transition state of the gas-phase reaction Ru(C2H5)Cp(CO)2 + SiCl(OSiH3)3 → Ru(C2H5)Cl(CO)2 + Si(OSiH3)3(cyclo[CHCHCHCHCH]), singlet path; second reactant: a molecular model of a chloride; surface modeled: silica | ωB97X-D3(BJ) | r_Si–C (forming bond) 1.95 Å | MBO of the forming Si–C bond 0.81
bare (110)-oriented NiAl surface, ordered monolayer of the carboxylic acid C13H10O2 (R-COOH → RCOO* + ½ H2, R = biphenyl-4-yl), 3.46 molecules/nm², 2 per cell | rev-vdW-DF2 (remark: this kind of calculation missed its lab check) | height of the monolayer's topmost atom above that of the uncoated surface, excluding hydrogen atoms 10.1 Å
α-cristobalite SiO2(101) with 4.9 single silanols per nm², surface O atom (bonded to H and Si, and to Al of the adsorbate; donating an H bond to O; 0.1 Å below the adsorbate-free surface's top heavy atom) beside the adsorbed product of the step O-AlMe2* + N2H4 → O-AlMe(NHNH2)* + CH4 (earlier: AlMe3 monomer binds at O-H and loses Me as CH4), coverage 0.61 per nm² | r2SCAN+rVV10 (remark: the product may have lower forms) | d_O-H 0.98 Å | d_O-Si 1.74 Å | d(O–Al_ads) 1.90 Å | H···O hydrogen-bond length (as donor) 1.92 Å
unpassivated Al(111) surface, reaction H2O → OH* + H* (dissociative adsorption), 1.10 nm² simulation cell | rev-vdW-DF2//r2SCAN+rVV10 (remark: not checked against measurements) | E_ads before reaction (negative = bound) -0.37 eV | ΔE_rxn from the separated reactants to the product -0.60 eV | E(product, best site found) − E(separated reactants) -0.93 eV
4H-SiC, C-C pair (CSi–CSi), 4H polytype, charge +1, spin 1/2, on the quasi-cubic site of Si and the quasi-cubic site of Si, about C1 symmetry, nucleus: C with 1 C at 1.56 Å and 2 Si at 1.90 to 1.91 Å, with the most spin | DD-PBE0 on HSE06 geometries | isotropic HFCC for ¹³C 86.6 MHz | dipolar part of the ¹³C hyperfine interaction, (A∥ − A_iso)/2 61.0 MHz | ∫(ρ↑ − ρ↓) dV over the atom's Voronoi cell 0.664 electrons
Ir(CH2CHCH2)(CO)3* → Ir(CH2CHCH2)(CO)2* + CO* on CH2CHCH2-precovered Ir(111) (3.1 CH2CHCH2/nm²), periodic surface cell of 1.61 square nanometres | harmonic transition-state theory on rev-vdW-DF2 (remark: this method missed its lab check on clean surfaces' barriers; a bond is so stretched that an adsorbate may be little more than its pieces; a ligand is bound by another atom than usual; may be too fast, as any rise to the separated fragments isn't counted) | 200 °C forward rate constant, log10(k/s⁻¹) 11.9 | 300 °C forward rate constant, log10(k/s⁻¹) 12.1 | 400 °C forward rate constant, log10(k/s⁻¹) 12.2
(Pb + F)-doped rutile TiO2 (16-f.u. cell, 1 Ti replaced with Pb, 2 O replaced with F), most stable of the configurations tested, unstressed C2 structure, axes as in ideal rutile with a ≤ b | LDA (remark: the same calculation in r2SCAN+rVV10 missed its lab check; the rutile cell can't hold a distortion that may lower it; the gap is narrow, which makes responses unsure; undoped rutile TiO2 comes out much too soft) | ratio of the soft-mode dielectric strength to the ionic permittivity along a 0.11 | soft-mode share of the b-axis lattice permittivity 0.11 | soft-mode dielectric strength normalised to the sum over all polar phonons (E ∥ c) 0.48
monocation [Co(C2H2N3)(C2H3N3)(H2O)4]⁺ in water solution, octahedral, quartet, ligand bound by 2 ring N, protonated at ring N; ligand, in any protonation state: 1,2,4-triazole | ωB97M-V/SMD//B3LYP-D4 with no outer waters | Co partial atomic charge (IAO) 1.39 e | intrinsic atomic orbital (IAO) charge of the C2H3N3 ligand 0.17 e | intrinsic atomic orbital (IAO) charge of the C2H2N3 ligand -0.76 e | IAO group charge averaged over the water ligands 0.05 e | net atomic charge of the most positive H from IAO population analysis 0.431 e | unpaired spin population on the Co atom 2.78